First-principles data

Tm2S3 (space group Pnma)
functional: r2SCAN+rVV10
bulk modulus: 93 GPa